First-principles data

## MgYPd2(110) in No. 123, 9.5 Å film
r²SCAN results
nearest-neighbor distance averaged over all atoms: 2.764 Å
film thickness measured between the outermost atomic centers: 7.512 Å
shortest interatomic contact: 2.701 Å

## Ag4Al5(100) in No. 139, 8.6 Å film
r²SCAN results
nearest-neighbor distance averaged over all atoms: 2.743 Å
film thickness measured between the outermost atomic centers: 7.161 Å
shortest interatomic contact: 2.680 Å

## Ni2AgSi(110) in No. 123, 9.7 Å film
r²SCAN results
nearest-neighbor distance averaged over all atoms: 2.399 Å
film thickness measured between the outermost atomic centers: 7.932 Å
shortest interatomic contact: 2.239 Å

## HfTi3C2N2 in P4mm, (110) surface, 8.7 Å film
r²SCAN results
nearest-neighbor distance averaged over all atoms: 2.076 Å
film thickness measured between the outermost atomic centers: 6.832 Å
shortest interatomic contact: 1.955 Å

## SnGeTe3 in No. 162, ultrathin sheet, 3 layers
r²SCAN+rVV10 results
nearest-neighbor distance averaged over all atoms: 2.648 Å
thickness t measured between outermost atomic centres: 18.42 Å
average spacing between neighboring layers: 7.209 Å

## Pd3Au4Cu in C2/m, (010) surface, 6.0 Å film
r²SCAN results
nearest-neighbor distance averaged over all atoms: 2.743 Å
film thickness measured between the outermost atomic centers: 4.077 Å
shortest interatomic contact: 2.660 Å

## Fe2PdNi(100) in No. 139, 5.4 Å film
GGA-PBEsol results
nearest-neighbor distance averaged over all atoms: 2.520 Å
film thickness measured between the outermost atomic centers: 3.710 Å
shortest interatomic contact: 2.500 Å

## TiMo2(110) in No. 139, 6.6 Å film
r²SCAN results
nearest-neighbor distance averaged over all atoms: 2.637 Å
film thickness measured between the outermost atomic centers: 4.319 Å
shortest interatomic contact: 2.594 Å

## ZrTi2SnSe8 in P2/m, sheet, 1 layer
r²SCAN+D3(BJ) results
nearest-neighbor distance averaged over all atoms: 2.593 Å
thickness t measured between outermost atomic centres: 3.135 Å
a-axis lattice constant: 6.409 Å
unit cell dimension b: 7.413 Å

## SrAl2As2 in P63/mmc, (11-20) surface, 4.0 Å film
r²SCAN results
nearest-neighbor distance averaged over all atoms: 2.516 Å
film thickness measured between the outermost atomic centers: 2.239 Å
shortest interatomic contact: 2.390 Å

## SrMg4Ag2(001) in No. 136, 11.4 Å film
r²SCAN results
nearest-neighbor distance averaged over all atoms: 2.882 Å
film thickness measured between the outermost atomic centers: 9.116 Å
shortest interatomic contact: 2.779 Å

## IrNi in I41/amd, (100) surface, 7.3 Å film
r²SCAN results
nearest-neighbor distance averaged over all atoms: 2.515 Å
film thickness measured between the outermost atomic centers: 5.399 Å
shortest interatomic contact: 2.501 Å

## RhPt2Zn(10-10) in No. 166, 7.9 Å film
r²SCAN results
nearest-neighbor distance averaged over all atoms: 2.592 Å
film thickness measured between the outermost atomic centers: 7.325 Å
shortest interatomic contact: 2.539 Å

## Ca3Ag3AsSb2(10-10) in No. 189, 19.0 Å film
r²SCAN results
nearest-neighbor distance averaged over all atoms: 2.885 Å
film thickness measured between the outermost atomic centers: 17.82 Å
shortest interatomic contact: 2.776 Å

## U2Co2In(100) in No. 127, 11.0 Å film
GGA-PBEsol results
nearest-neighbor distance averaged over all atoms: 2.533 Å
film thickness measured between the outermost atomic centers: 9.353 Å
shortest interatomic contact: 2.434 Å

## BaSr2Sc2O6(101) in No. 139, 8.0 Å film
HSE results
nearest-neighbor distance averaged over all atoms: 2.132 Å
film thickness measured between the outermost atomic centers: 7.585 Å
shortest interatomic contact: 1.925 Å

## SrZn3(100) in No. 12, 10.6 Å film
r²SCAN results
nearest-neighbor distance averaged over all atoms: 2.694 Å
film thickness measured between the outermost atomic centers: 9.587 Å
shortest interatomic contact: 2.426 Å

## Sr3P2 in P-3m1, (10-10) surface, 8.8 Å film
GGA-PBEsol results
nearest-neighbor distance averaged over all atoms: 2.914 Å
film thickness measured between the outermost atomic centers: 7.256 Å
shortest interatomic contact: 2.899 Å

## ZrTiAs, (100) film, about 8 Å thick, with Sc for the outermost Ti
GGA-PBEsol results
nearest-neighbor distance averaged over all atoms: 2.701 Å
thickness t measured between outermost atomic centres: 6.345 Å
d_NN between a substituted site and the rest of the film: 2.719 Å

## Ti5CN4 in I4/mmm, (110) surface, 8.4 Å film
r²SCAN results
nearest-neighbor distance averaged over all atoms: 2.036 Å
film thickness measured between the outermost atomic centers: 6.576 Å
shortest interatomic contact: 1.944 Å

## kotulskite (PdTe) in P63/mmc, (10-10) surface, 7.2 Å film
r²SCAN results
nearest-neighbor distance averaged over all atoms: 2.734 Å
film thickness measured between the outermost atomic centers: 5.767 Å
shortest interatomic contact: 2.717 Å

## Pb2CdSTe2(11-20) in No. 164, 4.3 Å film
HSE results
nearest-neighbor distance averaged over all atoms: 2.784 Å
film thickness measured between the outermost atomic centers: 2.603 Å
shortest interatomic contact: 2.702 Å

## SrCo2PAs in I4mm, (100) surface, 3.8 Å film
GGA-PBEsol results
nearest-neighbor distance averaged over all atoms: 2.345 Å
film thickness measured between the outermost atomic centers: 3.750 Å
shortest interatomic contact: 2.113 Å

## LaNiCuSi2(100) in No. 119, 6.1 Å film
r²SCAN results
nearest-neighbor distance averaged over all atoms: 2.454 Å
film thickness measured between the outermost atomic centers: 4.331 Å
shortest interatomic contact: 2.255 Å

## SrMgAg5 in I-4m2, (100) surface, 7.2 Å film
r²SCAN results
nearest-neighbor distance averaged over all atoms: 2.828 Å
film thickness measured between the outermost atomic centers: 6.180 Å
shortest interatomic contact: 2.733 Å

## InGa3P3As(11-20) in No. 160, 5.9 Å film
HSE results
nearest-neighbor distance averaged over all atoms: 2.388 Å
film thickness measured between the outermost atomic centers: 4.886 Å
shortest interatomic contact: 2.322 Å

## PtS2 in No. 61, ultrathin sheet, 2 layers
r²SCAN+rVV10 results
nearest-neighbor distance averaged over all atoms: 2.182 Å
thickness t measured between outermost atomic centres: 5.292 Å
average spacing between neighboring layers: 3.997 Å

## MgCdTe2(010) in No. 12, 8.4 Å film
r²SCAN results
nearest-neighbor distance averaged over all atoms: 2.792 Å
film thickness measured between the outermost atomic centers: 7.149 Å
shortest interatomic contact: 2.737 Å

## LiYS2 in I41/amd, (100) surface, 10.8 Å film
HSE results
nearest-neighbor distance averaged over all atoms: 2.629 Å
film thickness measured between the outermost atomic centers: 8.420 Å
shortest interatomic contact: 2.567 Å

## Ru2Co(0001) in No. 164, 12.6 Å film
GGA-PBEsol results
nearest-neighbor distance averaged over all atoms: 2.513 Å
film thickness measured between the outermost atomic centers: 10.27 Å
shortest interatomic contact: 2.487 Å

## USeO5 in P21/m, sheet, 1 layer
r²SCAN+D3(BJ) results
nearest-neighbor distance averaged over all atoms: 1.726 Å
thickness t measured between outermost atomic centres: 3.218 Å
a-axis lattice constant: 4.306 Å
unit cell dimension b: 9.529 Å

## Mn2Zr2CGe2(100) in No. 139, 9.5 Å film
r²SCAN results
nearest-neighbor distance averaged over all atoms: 2.276 Å
film thickness measured between the outermost atomic centers: 8.233 Å
shortest interatomic contact: 1.974 Å